An O atom (in C4H10O3P; bonded to P, and to Si of the surface) of reacted BuPO3H2 (split into C4H10O3P (on Si) and H (on O)) on dehydrated a-SiO₂ surface carrying free OH groups (1.4 per nm²) alongside strained, exposed Si atoms (surface coverage 0.69 nm⁻²) was studied in r2SCAN ΔSCF on r2SCAN+rVV10 geometries (remark: not checked against measurements; one small patch, and a learned potential made the glass; the surface is metastable, as it has a lower form; other products may be lower), where its core-level O 1s binding-energy shift (relative to O bonded to P in gaseous BuPO3H2) equals 2.15 eV, its initial-state part of the O 1s shift (relative to O bonded to P in gaseous BuPO3H2) equals 2.88 eV and its final-state (screening) part of the O 1s shift (relative to O bonded to P in gaseous BuPO3H2) equals -0.73 eV.